DFT results

Formula  Case  Method  Result
hydroxylated α-cristobalite SiO₂(101) (4.9 OH/nm², single silanols)  etch step (*O)3Si(SH) + HF(g) + H2O(g) → (*O)3SiF + H2O(g) + H2S(g) (HF replacing SH, with H2O as the proton's relay), 1.63 nm² supercell  r2SCAN+rVV10  Si-F distance at the transition state (a bond that the reaction forms) 1.72 Å; O-H distance at the transition state (a bond that the reaction forms) 0.98 Å; S-H distance at the transition state (a bond that the reaction forms) 1.54 Å; scissile F–H bond length in the transition structure 1.83 Å; scissile O–H bond length in the transition structure 1.34 Å; scissile Si–S bond length in the transition structure 2.28 Å
(2×1) Si(100) with H on every dimer atom, one each  etch step (*Ge)2(*SiH)SiF + HF(g) → (*Ge)2SiF2 + *SiH2 (HF breaking the Si-Si dimer bond; Ge in place of two of the site's Si neighbours), surface unit cell of 1.18 nm²  r2SCAN+rVV10  Si-F separation at the saddle point (bond formed in the reaction) 2.02 Å; Si-H separation at the saddle point (bond formed in the reaction) 2.02 Å; F-H separation at the saddle point (bond broken in the reaction) 1.02 Å; r‡(Si-Si), bond cleaved in the reaction 2.92 Å; lower bound on the imaginary frequency of the transition state 358 1/cm
β-Si₃N₄(0001) with a mixed termination of 6.0 NH₂ nm⁻² and 6.0 NH nm⁻²  etch step (*N)2(*NH)Si(SH) + HF(g) + H2O(g) → (*N)2(*NH)SiF + H2O(g) + H2S(g) (HF replacing SH, with H2O as the proton's relay), 1.50 nm² supercell  r2SCAN+rVV10  Si-F distance at the transition state (a bond that the reaction forms) 2.00 Å; O-H distance at the transition state (a bond that the reaction forms) 0.98 Å; S-H distance at the transition state (a bond that the reaction forms) 1.35 Å; scissile F–H bond length in the transition structure 1.69 Å; scissile O–H bond length in the transition structure 2.19 Å; scissile Si–S bond length in the transition structure 2.39 Å